Calculated properties

1. K₂PdO₃ (C2/m): B1WC calculated direct band gap 2.119 eV
2. Sc₃GaO₆ (P-3m1), using the Sc₃InO₆ cell parameters: evGW@r2SCAN calculated energy gap 4.32 eV
3. Mo2RuAl3 (P63/mmc): MS1 (remark: doubtful: it includes the strain energy of another functional's geometry) formation energy from the elements -0.31 eV/atom
4. WRhO₄ (Cmmm): HSE06 density of electronic states g(E) within roughly 0.4 eV on either side of the Fermi level 0.138 states/eV per atom